Calculated properties

Q: What does MACE-MPA-0 (machine-learned potential) give for Mn2Co4SiGe [P4/mmm] (-1% biaxial strain in the (001) plane)?
A: The E_strain is 1.406 meV/atom and the average of the two in-plane principal stresses (tension taken as positive) is -1.961 GPa.

Q: What does PET-OMAD-S (machine-learned potential) give for MgBe₄SSe₄ [R3m] (+3% equibiaxial strain in (10-10), other strain components zero)?
A: The E_strain is 16.53 meV/atom and the average of the two in-plane principal stresses (tension taken as positive) is 4.626 GPa.

Task: estimate the MACE-MPA-0 (machine-learned potential) result for ordered CdSe₀.₇₅Te₀.₂₅ [Cm] (+2.4% equibiaxial strain in (100), other strain components zero).
Answer: E_strain 9.632 meV/atom and average of the two in-plane principal stresses (tension taken as positive) 1.921 GPa

Task: estimate the SevenNet-0 (machine-learned potential) result for the manganese boride Mn₃B₄ [Immm] (+2% equibiaxial strain in (010), other strain components zero).
Answer: E_strain 9.444 meV/atom and average of the two in-plane principal stresses (tension taken as positive) 9.107 GPa

Task: estimate the PET-OMat-S (machine-learned potential) result for NiO [R-3m] (+1.5% uniaxial strain along [1-100], other dimensions held).
Answer: E_strain 1.903 meV/atom and tension-positive uniaxial stress 4.348 GPa

Q: What does r²SCAN+D3(BJ) give for the scandium indium telluride ScInTe₃ [Cmc2₁] (uniaxial strain ε = -4.5% along [100])?
A: The E_strain is 12.65 meV/atom and the tension-positive uniaxial stress is -2.781 GPa.

Q: What does PET-OMat-S (machine-learned potential) give for In₂B₂Al₃As₇ [R3m] (-3% equibiaxial strain in (0001), other strain components zero)?
A: The E_strain is 19.50 meV/atom and the average of the two in-plane principal stresses (tension taken as positive) is -4.948 GPa.

Q: What does PET-OMAD-S (machine-learned potential) give for the yttrium niobium oxide Y₃NbO₇ [Cmcm] ((001) in-plane biaxial strain of +0.8%)?
A: The E_strain is 1.419 meV/atom and the average of the two in-plane principal stresses (tension taken as positive) is 2.176 GPa.